First-principles data

- wolframite-type MoMnO4: HSE06 with spin-orbit coupling where it matters, over all directions (remark: without spin-orbit coupling) effective mass of electrons 2.56 m₀
- SrWN3 (P1): HSE06 with spin-orbit coupling where it matters, over all directions effective mass of electrons 1.03 m₀
- WYN2 (No. 2), carriers: electrons: HSE06 with spin-orbit coupling where it matters, over all directions effective mass of electrons 0.40 m₀
- defect chalcopyrite Ga2ZnS4 (No. 82): r²SCAN effective mass of electrons 0.26 m₀
- BaY2O4 (Pnma): r²SCAN+rVV10, without spin-orbit coupling, over all directions effective mass of electrons 0.67 m₀
- ZnCN2 (No. 122): HSE06 with spin-orbit coupling where it matters, over all directions effective mass of electrons 0.79 m₀
- Ga4HgSb4Te (No. 160): HSE06 with spin-orbit coupling where it matters, over all directions effective mass of electrons 0.03 m₀
- SrY2S4 (Pnma): r²SCAN+rVV10, without spin-orbit coupling, over all directions effective mass of electrons 0.57 m₀